According to PBE0-D3(BJ)//ωB97X-D3(BJ), the gas-phase dissociative ionization e⁻ + Rh(iPr-amd)(CO) → Rh(CO)⁺ + iPr-amd + 2 e⁻ (iPr-amd: N,N'-diisopropylacetamidinato) (remark: not checked against measurements) has a thermochemical onset at 0 K of 11.02 eV.
At the PBEsol level, perovskite SrTiO3:Ba (1 Ba_Sr per 4 f.u.) ((110) film at -2% biaxial strain, space group Pmm2, pseudocubic axes a ≤ b, single domain at 0 K and fixed strain) (remark: the same calculation in r2SCAN+rVV10 missed its lab check; functionals disagree on how polar it is; for one orientation of the dopants; seems to include a switch that may be irreversible; the cell is polar, so this may be a frozen ferroelectric's response; r2SCAN+rVV10 missed a lab check of how strain shifts anatase's soft mode; omits the quantum motion that keeps real SrTiO3 non-polar) shows an electric-field-induced polarisation at 1 MV/cm along the softer of the two film-normal directions of 55.21 μC/cm2 and an ESD (1 MV/cm, field normal to film, softer sense) of 4.89 J/cm³.
At the r²SCAN with HSE06 band edges level, interstitial Cu in β-Ga2O3 [C2/m] (remark: a lower state may be missing; such peaks were too low in GaN) shows an emission peak energy for radiative electron capture in charge state +2 of 1.83 eV.
At the r²SCAN level, an O atom (bonded to 4 Zn; 3.28 Å from the defect) at interstitial H (charge +1; as a hydroxyl; nearest metals Zn at 2.5 Å, Zn at 2.5 Å, In at 2.7 Å, Ga at 2.9 Å and Zn at 3.0 Å) in amorphous 1:3:6 indium-gallium-zinc oxide (remark: not checked against measurements; a learned potential made the glass; the structure isn't a minimum in HSE06; without the cell's charged background, about 0.2 eV higher per unit of positive charge; with the core hole its sign may differ) shows an O 1s binding energy shift without final-state effects, relative to the O average in the defect-free film of 0.18 eV and an O 1s BE shift (initial state only, same atom, defective minus pristine) of 0.43 eV.
At the r²SCAN+rVV10 level, wurtzite Al0.75Sc0.25N with Ti on 8.33% of the cation sites and C on 8.33% of the anion sites (stress-free, one quasi-random Al32Sc12Ti4C4N44 cell, single domain) (remark: not checked against measurements) shows a piezoelectric tensor element e33 of 2.59 C/m2, a piezoelectric tensor element e31 of -0.71 C/m2, a piezoelectric tensor element e15 of -0.20 C/m2 and an effective piezoelectric stress coefficient e31,f of a clamped film of -2.27 C/m2.
At the r²SCAN on HSE06 geometries level, the phosphorus self-interstitial (P_i) in GaP (gallium monophosphide) (charge 0, spin 1/2, about Cs symmetry, nucleus: Ga with 4 P at 2.36 to 2.37 Å, 5.42 Å from the atom with the most spin, mean of 2 alike) shows a Voronoi atomic spin population ρ of 0.010 electrons.
At the PBEsol ΔSCF on r²SCAN+rVV10 geometries level, a surface O atom (bonded to H, and to Si of the adsorbate; donating an H bond to O; 0.8 Å above the adsorbate-free surface's top heavy atom) beside intact adsorbed SiCl4 on OH-terminated MgO(111) with a bridging OH density of 13.1 nm⁻² (1.09 nm⁻² coverage) (remark: its lab check passed, but had no case like this; a bond of the surface opens) shows an O 1s BE (vs. E_vac of the adsorbate-free surface, one-point calibration to experiment) of 535.29 eV and an O 1s core-level shift with respect to the substrate line of 2.93 eV.
At the HSE06 ΔSCF on r²SCAN geometries level, an In atom (with a share of the trapped electrons; neighbours O at 2.10, 2.12, 2.16 and 2.35 Å; nearest metal Ga at 2.74 Å; 1.77 Å from the defect) at an O vacancy holding one H (charge -1; as H on metal; the missing O was bonded to 1 In and 2 Ga; nearest metals Ga at 1.7 Å, In at 1.8 Å, Ga at 2.3 Å, Ga at 3.2 Å and Ga at 3.3 Å) in amorphous In-Ga-Zn oxide (In:Ga:Zn = 1:4:1) (remark: not checked against measurements; a learned potential made the glass; metals trap two of the electrons, and in HSE06 such forms are almost never as stable as charge +1; without the cell's charged background, about 0.2 eV higher per unit of positive charge) shows a ΔEB(In 3d) with respect to the pristine-film In average of -0.56 eV.
At the PW6B95-D3(BJ)//ωB97X-D3(BJ) level, the reactant complex of the gas-phase insertion NbCl5 + SiH2 → Nb(SiH2Cl)Cl4 (singlet) (remark: not checked against measurements) shows a relative enthalpy at 298 K (vs. separated reactants) of -125.4 kJ mol⁻¹.
At the scalar-relativistic ωB97M-V level, an isolated neutral Mn–Se atom pair (zero of energy at infinitely separated atoms, lowest electronic state obtained) (remark: not checked against measurements) shows an E_int at R = 1.2 Å of 43.13 eV, an E_int at R = 1.3 Å of 27.10 eV, an E_int at R = 1.4 Å of 16.54 eV, an E_int at R = 1.5 Å of 9.711 eV, an E_int at R = 1.6 Å of 5.072 eV and an E_int at R = 1.8 Å of 0.063 eV.
According to ωB97X-D3(BJ), the first-order saddle point along the gas-phase silylation pathway from IrCl(CO)3 + SiH4 to Ir(SiH3)(CO)3 + HCl (reaction step 2 of 2 on the singlet potential energy surface) has a magnitude of the imaginary vibrational frequency of 542 cm⁻¹, an internuclear distance R(Ir–H) of the additional bond between the two reactant fragments of 1.83 Å, a Mayer bond order of the additional Ir–H bond between the two reactants of 0.29 and a Hirshfeld partial charge summed over the first reactant's atoms of -0.02 e.
According to r²SCAN+rVV10, a TiO2/HfO2 superlattice (rutile phase, (100) stacking) (5/1 cation-layer stacking, stress-free, P2 symmetry, ideal rutile axes) (remark: this method missed its lab check; the rutile cell can't hold a distortion that may lower it; functionals disagree on whether it's polar; the cell is polar, so this may be a frozen ferroelectric's response; undoped rutile TiO2 comes out much too soft) has a soft-mode frequency ωs in the a direction of 147 cm⁻¹, a frequency of the soft mode polarized along b of 136 cm⁻¹, a frequency of the soft mode polarized along c of 60 cm⁻¹, a soft-mode fraction of the ionic dielectric constant along a of 0.35, a soft-mode dielectric strength normalised to the sum over all polar phonons (E ∥ b) of 0.21 and a soft-mode fraction of the ionic dielectric constant along c of 0.27.